First-principles data

1. tetragonal InAlP₂ (P-4m2), As_In center: HSE06 (remark: a charge may not be stable) (0/−) charge transition level above the VBM 2.12 eV, (0/−) charge transition level below the CBM 0.15 eV, (−/2−) charge transition level above the VBM 2.13 eV, (−/2−) charge transition level below the CBM 0.13 eV
2. tetragonal SrTiO3 (I4/mcm), Hg on Ti's site, net spin 1 μB at charge +1 and 0 μB at charge 0, in a metastable form at charge +1: DD-r²SCAN (remark: one charge is never the lowest (negative U); depends on the cell's size; may include a distortion of the host itself) (+/0) charge transition level above the VBM 1.29 eV, (+/0) charge transition level below the CBM 2.46 eV